DFT results

Boltzmann equation in the hybrid HSE06, with Mg's mass set to 11.5 predicts that Be2MgN2 (space group P-3m1) (temperature: 300, grain: 20, mass of: Mg, mass: 11.5) has a mean lattice thermal conductivity at 300 K by the Boltzmann equation in HSE06, with one element's mass changed of 61.56 W/(m K), a lattice thermal conductivity in its best direction at 300 K by the Boltzmann equation in HSE06, with one element's mass changed of 71.96 W/(m K), a lattice thermal conductivity in its worst direction at 300 K by the Boltzmann equation in HSE06, with one element's mass changed of 40.77 W/(m K), a ratio of the best direction's lattice thermal conductivity to the worst's at 300 K by the Boltzmann equation in HSE06, with one element's mass changed of 1.76, a mean lattice thermal conductivity with one isotope of each element at 300 K by the Boltzmann equation in HSE06, with one element's mass changed of 66.78 W/(m K) and a mean width of the phonons, as a share of their frequency, at 300 K by the Boltzmann equation in HSE06, with one element's mass changed of 0.45 %.

Boltzmann equation in the hybrid HSE06, with Mo's mass set to 200 gives MoBe3N4 (space group P-43m) (temperature: 300, mass of: Mo, mass: 200.0) a mean lattice thermal conductivity at 300 K by the Boltzmann equation in HSE06, with one element's mass changed of 54.51 W/(m K), a lattice thermal conductivity in its best direction at 300 K by the Boltzmann equation in HSE06, with one element's mass changed of 54.51 W/(m K), a lattice thermal conductivity in its worst direction at 300 K by the Boltzmann equation in HSE06, with one element's mass changed of 54.51 W/(m K), a ratio of the best direction's lattice thermal conductivity to the worst's at 300 K by the Boltzmann equation in HSE06, with one element's mass changed of 1.00, a mean lattice thermal conductivity with one isotope of each element at 300 K by the Boltzmann equation in HSE06, with one element's mass changed of 64.85 W/(m K) and a mean width of the phonons, as a share of their frequency, at 300 K by the Boltzmann equation in HSE06, with one element's mass changed of 0.44 %.

Boltzmann equation in the hybrid HSE06, with Li's mass set to 1 gives LiAlSn3O8 (space group P63mc) (temperature: 300, mass of: Li, mass: 1.0) a mean lattice thermal conductivity at 300 K by the Boltzmann equation in HSE06, with one element's mass changed of 15.24 W/(m K), a lattice thermal conductivity in its best direction at 300 K by the Boltzmann equation in HSE06, with one element's mass changed of 16.26 W/(m K), a lattice thermal conductivity in its worst direction at 300 K by the Boltzmann equation in HSE06, with one element's mass changed of 13.18 W/(m K), a ratio of the best direction's lattice thermal conductivity to the worst's at 300 K by the Boltzmann equation in HSE06, with one element's mass changed of 1.23, a mean lattice thermal conductivity with one isotope of each element at 300 K by the Boltzmann equation in HSE06, with one element's mass changed of 15.66 W/(m K) and a mean width of the phonons, as a share of their frequency, at 300 K by the Boltzmann equation in HSE06, with one element's mass changed of 1.20 %.

Boltzmann equation in the hybrid HSE06, with Co's mass set to 27 predicts that spinel zinc cobaltite (temperature: 300, mass of: Co, mass: 27.0) has a mean lattice thermal conductivity at 300 K by the Boltzmann equation in HSE06, with one element's mass changed of 47.88 W/(m K), a lattice thermal conductivity in its best direction at 300 K by the Boltzmann equation in HSE06, with one element's mass changed of 47.88 W/(m K), a lattice thermal conductivity in its worst direction at 300 K by the Boltzmann equation in HSE06, with one element's mass changed of 47.88 W/(m K), a ratio of the best direction's lattice thermal conductivity to the worst's at 300 K by the Boltzmann equation in HSE06, with one element's mass changed of 1.00, a mean lattice thermal conductivity with one isotope of each element at 300 K by the Boltzmann equation in HSE06, with one element's mass changed of 49.90 W/(m K) and a mean width of the phonons, as a share of their frequency, at 300 K by the Boltzmann equation in HSE06, with one element's mass changed of 0.47 %.